When silver lead oxide (AgPb<sub>2</sub>O<sub>4</sub>) [R-3m, No. 166] is calculated with r2SCAN meta-GGA, the shear modulus is 31 GPa and the Young's modulus is 83 GPa.
When Cd<sub>5</sub>Te<sub>4</sub>Se [P3m1, No. 156] is calculated with r²SCAN+rVV10, the shear modulus is 13 GPa and the Young's modulus is 36 GPa.
We ran r2SCAN meta-GGA on intermetallic CoNi<sub>4</sub> [R-3m, No. 166] and found that its shear modulus is 106 GPa and its Young's modulus is 273 GPa.
When yttrium cobalt germanide (YCoGe<sub>2</sub>) [Cmcm, No. 63] is calculated with r2SCAN meta-GGA, the shear modulus is 45 GPa and the Young's modulus is 120 GPa.
When ZnMo2O7 [C2] is calculated with r2SCAN meta-GGA, the shear modulus is 30 GPa and the Young's modulus is 77 GPa.
When CO [Pnma, No. 62] is calculated with r²SCAN+rVV10, the shear modulus is 2 GPa and the Young's modulus is 5 GPa.
When Fr2CsScF6 [No. 225] is calculated with r2SCAN meta-GGA, the shear modulus is 10 GPa and the Young's modulus is 27 GPa.
We ran r2SCAN meta-GGA on palladium selenide (Pd<sub>7</sub>Se<sub>2</sub>) [P2<sub>1</sub>/c, No. 14] and found that its shear modulus is 33 GPa and its Young's modulus is 92 GPa.
We ran r2SCAN meta-GGA on nickel cobalt sulfide (NiCo<sub>2</sub>S<sub>6</sub>) [Pbca, No. 61] and found that its shear modulus is 66 GPa and its Young's modulus is 164 GPa.
When ZnFeOCl<sub>3</sub> [P2<sub>1</sub>, No. 4] is calculated with r²SCAN+U+rVV10, the shear modulus is 8 GPa and the Young's modulus is 20 GPa.
When barium chromium arsenide (BaCr<sub>2</sub>As<sub>2</sub>) [I4/mmm, No. 139] is calculated with r2SCAN meta-GGA, the shear modulus is 30 GPa and the Young's modulus is 76 GPa.
When perovskite ScVO<sub>3</sub> is calculated with r2SCAN meta-GGA, the shear modulus is 76 GPa and the Young's modulus is 203 GPa.
We ran r2SCAN meta-GGA on CaPd3 [P63/mmc] and found that its shear modulus is 28 GPa and its Young's modulus is 77 GPa.
When calcium magnesium phosphide (CaMg<sub>2</sub>P<sub>2</sub>) [P-3m1, No. 164] is calculated with r2SCAN meta-GGA, the shear modulus is 46 GPa and the Young's modulus is 110 GPa.
We ran r2SCAN meta-GGA on zirconium gallium antimonide (Zr<sub>5</sub>Ga<sub>2</sub>Sb<sub>2</sub>) [Cmce, No. 64] and found that its shear modulus is 41 GPa and its Young's modulus is 108 GPa.
When YMgAsS [P3m1, No. 156] is calculated with r²SCAN+rVV10, the shear modulus is 29 GPa and the Young's modulus is 76 GPa.
When aluminum tantalum niobium oxide (Al<sub>8</sub>TaNb<sub>7</sub>O<sub>32</sub>) [P2, No. 3] is calculated with r2SCAN meta-GGA, the shear modulus is 121 GPa and the Young's modulus is 313 GPa.
We ran r2SCAN meta-GGA on tetragonal CsN3 [I4/mcm] and found that its shear modulus is 6 GPa and its Young's modulus is 17 GPa.
We ran r2SCAN meta-GGA on Cr2CAs [R-3m] and found that its shear modulus is 90 GPa and its Young's modulus is 229 GPa.
We ran r2SCAN meta-GGA on PtHg [P6/mmm] and found that its shear modulus is 35 GPa and its Young's modulus is 97 GPa.
We ran r²SCAN+rVV10 on Cu<sub>2</sub>CdSiS<sub>4</sub> [I-42m, No. 121] and found that its shear modulus is 31 GPa and its Young's modulus is 82 GPa.
When LiBeSc<sub>5</sub>V<sub>2</sub>N<sub>8</sub> [P2/m, No. 10] is calculated with r2SCAN meta-GGA, the shear modulus is 158 GPa and the Young's modulus is 376 GPa.
We ran r2SCAN meta-GGA on V<sub>33</sub>Cr<sub>3</sub>B<sub>16</sub>As<sub>6</sub> [C2, No. 5] and found that its shear modulus is 187.4 GPa and its Young's modulus is 448 GPa.
We ran DFT (PBEsol) on intermetallic YNi<sub>2</sub>Pd<sub>4</sub> [Cmmm, No. 65] and found that its shear modulus is 61 GPa and its Young's modulus is 163 GPa.
When intermetallic MnPdAl [P4/mmm, No. 123] is calculated with r2SCAN meta-GGA, the shear modulus is 45 GPa and the Young's modulus is 121 GPa.
When MnFe6In4SnO18 [P312] is calculated with r²SCAN+U, the shear modulus is 74 GPa and the Young's modulus is 197 GPa.
When BaMnNi3ZnGaGeAs [P4/nmm] is calculated with r2SCAN meta-GGA, the shear modulus is 34 GPa and the Young's modulus is 90 GPa.
We ran r2SCAN meta-GGA on sodium lithium iron oxide (Na<sub>3</sub>LiFe<sub>4</sub>O<sub>12</sub>) [R3, No. 146] and found that its shear modulus is 47 GPa and its Young's modulus is 121 GPa.
When iron titanium oxide (FeTiO<sub>3</sub>) [P-1, No. 2] is calculated with r²SCAN+U, the shear modulus is 67 GPa and the Young's modulus is 178 GPa.
We ran r2SCAN meta-GGA on titanium manganese hydride (TiMnH) [P4/mmm, No. 123] and found that its shear modulus is 93 GPa and its Young's modulus is 221 GPa.
We ran r2SCAN meta-GGA on Rb<sub>2</sub>GeF<sub>6</sub> [P4/mmm, No. 123] and found that its shear modulus is 17 GPa and its Young's modulus is 43 GPa.
We ran r2SCAN meta-GGA on intermetallic Mn<sub>3</sub>Co<sub>2</sub>Ga [Cmmm, No. 65] and found that its shear modulus is 85 GPa and its Young's modulus is 207 GPa.